Crystal & Symmetry & System & Theory & Result \\
\hline
GaAl$_2$B$_2$As$_5$ & Imm2 & uniaxially strained by -2% along [100] & mBJ & harmonic average of the effective mass of holes over crystal directions 0.291 m_e \\
GaAl$_3$P$_2$As$_2$ & P3m1 & - & PET-OMAD-S (machine-learned potential) & volume 22 Å³/atom \\